When In3AlAs2Sb2 (space group Cmm2, No. 35) (+0.5% uniaxial strain along [010]) is calculated with CAM-B3LYP, the computed electronic band gap is 2.8 eV.

When SrCaNBr (space group P63mc, No. 186) is calculated with LDA (remark: doubtful: it includes the strain energy of another functional's geometry), the formation energy is -1.7 eV atom⁻¹.